Computed values

We ran r²SCAN on Si on Zn's site in MgZn3Se4 (P-43m) (an ordered alloy) (remark: this charge state isn't settled) and found that its Bader charge of the Si atom (defect charge +2) is 2.18 e and its Bader charge of the Si atom (defect charge 0) is 0.85 e. When a neutral Si atom on C's site in bare diamond(001) (2×1) surface (surface supercell of 1.01 nm²) is calculated with r2SCAN+rVV10 (remark: its electronic state is in doubt), the Bader charge of the Si atom (in the third atomic layer (between the dimer rows)) is 3.04 e.